DFT results

compound & space group & theory & remark & result \\
\hline
trigonal K2Ca2Si2O7 & P-31m & r²SCAN & - & hole mass (in the ab plane) 8.1 m_e; hole mass (along c) 2.5 m_e \\
cubic Pd3S4 & Fd-3m & r²SCAN & - & nearest neighbours (Pd–S) 2.35 Å \\
tetragonal Ba2Br3Cl & P-4m2 & r2SCAN + SOC & - & valence spin splitting 0.00 meV; conduction spin splitting 0.00 meV \\
monoclinic CuBeF5 & C2/c & HSE & - & calculated least direct gap 3.90 eV \\
rhombohedral ZnF3 & R-3c & r²SCAN & - & bulk modulus 33 GPa \\
rhombohedral potassium metathioborate & R-3c & r²SCAN & - & quadrupole coupling size (B) 2.31 MHz; highest NQR line (B) 1.19 MHz \\
triclinic C34H28N6O2 & P-1 & HSE & - & calculated band gap 3.92 eV \\
CsSn & I41/acd & r2SCAN + SOC & - & valence spin splitting 0.00 meV; valence spin splitting coefficient α 0.00 eV Å; conduction spin splitting 0.00 meV; conduction spin splitting coefficient α 0.00 eV Å \\
rhombohedral Hf2Mo3Cr & R-3m & r²SCAN & - & resistivity times mean free path along worst axis 36.3 ×10⁻¹⁶ Ω m² \\
CdZn2Te3 & Cc & r2SCAN+rVV10 & - & elastic constant (C46) -7.1 GPa \\
cubic YPd7 & Fm-3m & r²SCAN & - & interband ε2 (3 eV) 10; interband ε2 (5 eV) 9.0 \\
orthorhombic Ca2Ni5Si4 & Fmmm & r²SCAN & metallic, and in good metals electrons carry most of the heat & bulk over shear modulus 2.37; longitudinal sound speed 6.03 km/s; transverse sound speed 3.13 km/s; mean sound speed 3.50 km/s; Debye temperature 424 K; minimum lattice thermal conductivity 1.1 W/(m K) \\
Fr2ReCl6 & Fm-3m & r2SCAN+rVV10 & - & electrons per atom (filled shells, Re 5d) 4.9; band centre from the valence band top (filled shells, Re 5d) -2.94 eV; electrons per atom (filled shells, Cl 3p) 5.5; band centre from the valence band top (filled shells, Cl 3p) -2.67 eV \\
cubic InGa7As8 & F-43m & r²SCAN & - & mean Bader charge (In) 0.81 e; mean Bader charge (Ga) 0.76 e; mean Bader charge (As) -0.77 e \\
orthorhombic Y3Co4Ge4 & Immm & r²SCAN & - & net magnetic moment 0.00 μB/atom \\
orthorhombic CaLaGa3O7 & Cmm2 & r²SCAN & - & energy above hull 2 meV/atom; cohesive energy 5.54 eV/atom; density 4.99 g/cm³ \\